[HSE06 on r²SCAN geometries] Cd-doped InP (F-43m, 6.25% of In sites substituted, 1.2×10²¹ cm⁻³), periodic dopant array, charge state q = 0, cell fixed to the undoped r2SCAN+rVV10 lattice, no SOC (remark: this method missed its lab check): calculated ΔE_g on doping (host-like band edges) = -0.033 eV
[HSE06 on r²SCAN geometries] InAs (F-43m) with Se on 3.7% of the As sites (6.6×10²⁰ cm⁻³), periodic array of neutral dopants, at the undoped r2SCAN+rVV10 lattice, no spin-orbit coupling (remark: this method missed its lab check): calculated ΔE_g on doping (host-like band edges) = -0.051 eV
[HSE06 on r²SCAN geometries] Al-doped SiGe (F-43m, 6.25% of Si sites substituted, 1.5×10²¹ cm⁻³), ordered alloy, periodic dopants in charge state q = 0, undoped lattice parameters from r2SCAN, w/o SOC (remark: this method missed its lab check): calculated ΔE_g on doping (host-like band edges) = -0.098 eV
[HSE06 on r²SCAN geometries] Ta-substituted β-Ga2O3 (C2/m, Ta on Ga sites, Ta/(Ta+Ga) = 4.17 at.%, 1.6×10²¹ cm⁻³), periodic supercell, dopant charge state q = 0, site next to 6 O, undoped r2SCAN cell parameters, SOC not included (remark: this method missed its lab check): calculated ΔE_g on doping (host-like band edges) = -0.024 eV
[HSE06 on r²SCAN geometries] P63mc ZnO containing 2.6×10²¹ cm⁻³ of Hf_Zn substitutional defects (6.25% of Zn sites), neutral dopants in a periodic supercell, undoped r2SCAN lattice parameters, without SOC (remark: this method missed its lab check): calculated ΔE_g on doping (host-like band edges) = -0.571 eV
[TASK on r²SCAN geometries] S-doped InAs (F-43m, 2.8×10²⁰ cm⁻³, 1.56% of As sites substituted), periodic dopant array, charge state q = 0, cell fixed to the undoped r2SCAN+rVV10 lattice, no SOC (remark: the same calculation in HSE06 missed its lab check): calculated ΔE_g on doping (host-like band edges) = -0.027 eV
[LAK on r²SCAN geometries] Sb-doped Si3Ge (P-4m2, 0.694% of Si sites substituted, 2.5×10²⁰ cm⁻³), ordered alloy, periodic array of neutral dopants, site beside 2 Si and 2 Ge, at the undoped r2SCAN lattice, site symmetry mm2, no spin-orbit coupling (remark: the same calculation in HSE06 missed its lab check; another form is close in energy, and other methods may prefer it): calculated ΔE_g on doping (host-like band edges) = -0.015 eV
[LAK on r²SCAN geometries] P63mc ZnO containing 2.6×10²¹ cm⁻³ of Y_Zn substitutional defects (6.25% of Zn sites), neutral dopants in a periodic supercell, undoped r2SCAN lattice parameters, without SOC (remark: the same calculation in HSE06 missed its lab check): calculated ΔE_g on doping (host-like band edges) = 0.027 eV
[TASK on r²SCAN geometries] Zn-doped GaN (P63mc, 1.39% of Ga sites substituted, 6.1×10²⁰ cm⁻³), neutral dopants in a periodic supercell, undoped r2SCAN lattice parameters, without SOC (remark: the same calculation in HSE06 missed its lab check): calculated ΔE_g on doping (host-like band edges) = -0.069 eV
[DFT (r2SCAN)] Si-doped GaAs (F-43m, 6.9×10²⁰ cm⁻³, 3.12% of Ga sites substituted), neutral dopants in a periodic supercell, undoped r2SCAN lattice parameters, without SOC (remark: the same calculation in HSE06 missed its lab check): calculated ΔE_g on doping (host-like band edges) = -0.049 eV
[HSE06 on r²SCAN geometries] diamond-structure Si (Fd-3m) in which Te replaces 0.781% of the atoms (N_Te = 3.9×10²⁰ cm⁻³), neutral dopants in a periodic supercell, undoped r2SCAN lattice parameters, without SOC (remark: this method missed its lab check): calculated ΔE_g on doping (host-like band edges) = -0.102 eV
[DFT (r2SCAN)] R3m InGaZnO4 with 11.1% of the In atoms replaced by Sn (1.4×10²¹ cm⁻³), host crystal with unmixed Ga and Zn layers at its undoped r2SCAN lattice constants, regularly spaced neutral dopants, without spin-orbit effects (remark: the same calculation in HSE06 missed its lab check): calculated ΔE_g on doping (host-like band edges) = -0.142 eV